formula & symmetry & functional & remark & magnetization M [Bohr magnetons per atom] \\
\hline
CuAs & P63/mmc & DFT (r2SCAN) & - & 0.0 \\
Lu₃Bi₂O₅Cl₅ & P2₁/m & PBE0 & - & 0.0 \\
Ce₄Sn₃ & I4̄3d & r2SCAN+rVV10 & the magnetic order is undecided & 0.0 \\
PbTiO₄ & I4₁md & hybrid DFT (HSE06) & - & 0.0 \\
BiAlO3 & P21/c & r2SCAN+rVV10 & - & 0.0 \\
Mo2Pd & P21/m & DFT (PBEsol) & - & 0.0 \\
CuHgBe5AlTe8 & P-42m & DFT (r2SCAN) & - & 0.0 \\
Mg3AlTe4 & P2/m & DFT (r2SCAN) & - & 0.0 \\
LaTa₂Ru₃ & P4/mmm & DFT (PBEsol) & - & 0.0 \\
Hf3Zr5N2 & Ibam & DFT (r2SCAN) & - & 0.0 \\
Lu2NiGe6 & C2/m & BEEF-vdW & - & 0.0 \\
NiCuSn₂ & P3̄m1 & DFT (r2SCAN) & - & 0.0 \\
Cr₂IrNb₃O₁₂ & I4₁md & r2SCAN+U & - & 0.0 \\
Mg₃Mo₄N₈ & P6₃/mmc & DFT (r2SCAN) & - & 0.0 \\
Er₃Zn₄Si₄ & P6̄m2 & DFT (r2SCAN) & 4f moments left out & 0.0 \\
Zr2AsN2 & P-3m1 & DFT (r2SCAN) & - & 0.0 \\
cadmium sulfide (CdS) & P4₂/mnm & DFT (r2SCAN) & - & 0.0 \\
La₁₅MoO₁₆Se₄S₈ & Pmm2 & r2SCANh & the magnetic order is undecided & 0.1 \\
CaFeSb₂ & P4/nmm & DFT (r2SCAN) & - & 0.0 \\
germanium disulfide (GeS₂) & I2₁3 & r2SCAN+rVV10 & - & 0.0 \\
Fe₄GaSb & P6̄2m & DFT (PBEsol) & - & 1.2 \\
NdPt₃Be₂ & Cmmm & DFT (r2SCAN) & 4f moments left out & 0.0 \\
KAl₇Si₂F₃₀ & R3̄m & DFT (r2SCAN) & - & 0.0 \\
Mo₂NiPt₃ & Pmmm & DFT (r2SCAN) & - & 0.0 \\